Calculated properties

Task: estimate the r²SCAN result for interstitial C at the coincidence interface of NiAl(110) with O-terminated α-quartz SiO2(0001) (most stable interstitial site, one solute atom per 1.74 nm², matched at 15:8 surface cells, rotated by 30°, SiO2 strained by 2.9% and 0.8%) (remark: not checked against measurements; an idealized interface, with no sites tried inside the SiO2; the partner has distorted).
Answer: segregation energy from an interstitial site in bulk NiAl (negative if bound) -2.41 eV

Task: estimate the r2SCAN+rVV10 result for one He atom in a-SiOCN containing 11 at.% H (Si40O40N18C10H14 cell) (at one cell's bottleneck, in a ring of 8 Si, 1 C, 2 N and 5 O atoms, centred 2.13 Å from the nearest atom of the undisturbed glass, closest contact He to H 2.19 Å, at the transition state) (remark: the glass is a bond-switching model).
Answer: Bader charge of He -0.01 e, largest displacement of an atom of the glass 0.07 Å and strain energy of the glass 0.00 eV

Task: estimate the HSE06 (partly with r2SCAN force constants) + T-matrix and Boltzmann transport result for B at the As position in B3 AlAs (charge -2, no free-carrier scattering, 1e20 defects/cm³) (remark: the same calculation in r2SCAN missed its lab check on dopants that give free carriers; the defect's scattering is probably a little low).
Answer: mean phonon-defect scattering rate (0.5 THz) 0.014 ns⁻¹, mean phonon-defect scattering rate (1 THz) 0.25 ns⁻¹, mean phonon-defect scattering rate (1.5 THz) 1.3 ns⁻¹, mean phonon-defect scattering rate (2 THz) 4.3 ns⁻¹, mean phonon-defect scattering rate (3 THz) 40 ns⁻¹ and mean phonon-defect scattering rate (4 THz) 78 ns⁻¹

Q: What does ωB97M-V/SMD//B3LYP-D4 give for the aqueous cleavage of the Sc-O bond of Sc(OH)F(H2O)-OSc(OH)2(H2O) (a cluster model of Sc2O3) by HF (3 further explicit waters, etchant at 1 mol/L, a path on which the metal first binds the new group) (remark: this method missed its lab check; includes the metal's uptake of water; the metal may hold too few waters; forms with a further bridge, which can be much lower, were left out)?
A: The electronic energy of the reactant complex relative to the separated reactants is -159.0 kJ/mol, the electronic energy of the first transition state relative to the separated reactants (Sc-F forms) is -130.9 kJ/mol, the electronic energy of the intermediate relative to the separated reactants (with the bond whole and a new group other than water on the metal) is -190.7 kJ/mol, the electronic energy of the second transition state relative to the separated reactants (Sc-O breaks) is -147.2 kJ/mol and the electronic energy of the product complex relative to the separated reactants is -165.8 kJ/mol.